| compound | space group | system | theory | remark | substitution energy [eV] |
|---|---|---|---|---|---|
| Nb3Au | Pm-3n | gold-site molybdenum (MoAu), 1 of 8 replaced | AM05 | doubtful: it includes the strain energy of another functional's geometry | 0.02 |
| Ba2SrCa | F-43m | calcium-site cadmium (CdCa), 1 of 8 replaced | DFT-HSE06 | doubtful: it includes the strain energy of another functional's geometry | -0.04 |
| MgCu2SnTe4 | I-42m | Ga substituting for Sn, 1 in 4 | DFT-PBEsol | - | -0.33 |
| LaMn2BSi2 | P4/mmm | silicon-site tin (SnSi), 1 of 8 replaced | DFT (LDA) | doubtful: it includes the strain energy of another functional's geometry | 1.12 |